First-principles data

According to DFT-PBE, TiSiC2 [R3m] has a wavenumber of the lowest-lying optical phonon at the Brillouin zone centre (negative if imaginary) of 170.1 cm-1.
At the PBE+D3 level, rhombohedral Sb2Se2Te [R-3m] ((0001) plane strained biaxially by +1%) shows a wavenumber of the lowest-lying optical phonon at the Brillouin zone centre (negative if imaginary) of 56.06 cm-1.
At the DFT (LDA) level, rhombohedral ordered PbSe0.5Te0.5 [R-3m] ((0001) plane strained biaxially by +1%) shows a wavenumber of the lowest-lying optical phonon at the Brillouin zone centre (negative if imaginary) of 12.34 cm-1.
According to PET-MAD-S 1.6 (machine-learned potential), CuBeAs [P63/mmc] has a wavenumber of the lowest-lying optical phonon at the Brillouin zone centre (negative if imaginary) of -150.3 cm-1.
At the SevenNet-l3i5 (machine-learned potential) level, PdNi [P-3m1] shows a wavenumber of the lowest-lying optical phonon at the Brillouin zone centre (negative if imaginary) of 38.95 cm-1.
At the PET-OMat-S (machine-learned potential) level, monoclinic ordered Cs0.5Na1.5S [C2/m] (lattice parameters set to CsAg3S2 values) shows a wavenumber of the lowest-lying optical phonon at the Brillouin zone centre (negative if imaginary) of 42.44 cm-1.
According to SevenNet-0 (machine-learned potential), Ba3Ti2SnO9 [Pmm2] has a wavenumber of the lowest-lying optical phonon at the Brillouin zone centre (negative if imaginary) of -191.3 cm-1.
According to DFT-PBEsol, trigonal ordered Cs0.5K0.5Br [P-3m1] has a wavenumber of the lowest-lying optical phonon at the Brillouin zone centre (negative if imaginary) of 53.39 cm-1 and a one-third of the trace of the high-frequency dielectric tensor of 2.667.
According to DFT-PBEsol, InAl5As6 [P3m1] (+1.2% shear strain between [1-100] and [11-20]) has a wavenumber of the lowest-lying optical phonon at the Brillouin zone centre (negative if imaginary) of 34.70 cm-1.
According to PET-OMAD-S (machine-learned potential), trigonal GaAlNP [P3m1] has a wavenumber of the lowest-lying optical phonon at the Brillouin zone centre (negative if imaginary) of 107.2 cm-1.
At the DFT (LDA) level, cubic perovskite CsCaCl3 [Pm-3m] (-1.5% biaxial strain in the (110) plane) shows a wavenumber of the lowest-lying optical phonon at the Brillouin zone centre (negative if imaginary) of 45.68 cm-1.
According to PBE+D3(BJ), monoclinic WMoS2Se2 [Cm] (uniaxially strained by -0.8% along [010]) has a wavenumber of the lowest-lying optical phonon at the Brillouin zone centre (negative if imaginary) of 115.4 cm-1, a one-third of the trace of the high-frequency dielectric tensor of 13.10 and a mean long-wavelength refractive index of 3.619.
At the PET-MAD-S 1.6 (machine-learned potential) level, PbSnO3 [Amm2] (+0.75% biaxial strain in the (010) plane) shows a wavenumber of the lowest-lying optical phonon at the Brillouin zone centre (negative if imaginary) of -63.14 cm-1.
According to DFT-PBE, zinc blende germanium carbide (uniaxially strained by +3.6% along [111], zero transverse strain) has a wavenumber of the lowest-lying optical phonon at the Brillouin zone centre (negative if imaginary) of 593.6 cm-1, a one-third of the trace of the high-frequency dielectric tensor of 8.468, a mean long-wavelength refractive index of 2.910 and a birefringence Δn (n_e − n_o) of 0.121.
According to MACE-MPA-0 (machine-learned potential), Ca5OS4 [I4/mmm] has a wavenumber of the lowest-lying optical phonon at the Brillouin zone centre (negative if imaginary) of -142.8 cm-1.
According to DFT-PBEsol, orthorhombic TaNb3As2P2 [Pmm2] has a wavenumber of the lowest-lying optical phonon at the Brillouin zone centre (negative if imaginary) of 77.10 cm-1.
According to DFT-PBEsol, LaLi2In [Fm-3m] (at 0.5 GPa) has a wavenumber of the lowest-lying optical phonon at the Brillouin zone centre (negative if imaginary) of 95.96 cm-1.
According to PET-OMAD-S (machine-learned potential), trigonal TaZr2CGe2 [P3m1] has a wavenumber of the lowest-lying optical phonon at the Brillouin zone centre (negative if imaginary) of -107.0 cm-1.
At the DFT (LDA) level, alpha-PtO2 [P-3m1] (+3.6% biaxial strain in the (0001) plane) shows a wavenumber of the lowest-lying optical phonon at the Brillouin zone centre (negative if imaginary) of 492.2 cm-1.
At the DFT (LDA) level, hexagonal gallium mononitride (lattice parameters set to AlN values) shows a wavenumber of the lowest-lying optical phonon at the Brillouin zone centre (negative if imaginary) of 134.0 cm-1, a one-third of the trace of the high-frequency dielectric tensor of 5.361, a mean long-wavelength refractive index of 2.315 and a birefringence Δn (n_e − n_o) of 0.019. In the lab, unstrained GaN (P63mc) shows an electronic permittivity of 5.47. In the lab, unstrained GaN (wurtzite, P63mc) shows a refractive index of 2.3 (at 1550 nm).
According to DFT (LDA), hexagonal YGa2 [P6/mmm] has a wavenumber of the lowest-lying optical phonon at the Brillouin zone centre (negative if imaginary) of -27.62 cm-1.
According to PBE+D3(BJ), rhombohedral zinc germanium dinitride [R3m] has a wavenumber of the lowest-lying optical phonon at the Brillouin zone centre (negative if imaginary) of 119.5 cm-1.
At the AM05 level, rutile tin(IV) oxide ((110) plane strained biaxially by -1%) shows a wavenumber of the lowest-lying optical phonon at the Brillouin zone centre (negative if imaginary) of 92.66 cm-1.
According to Tersoff (force field), tetragonal Si3C [P-4m2] ((001) plane strained biaxially by +1.2%) has a wavenumber of the lowest-lying optical phonon at the Brillouin zone centre (negative if imaginary) of 332.7 cm-1.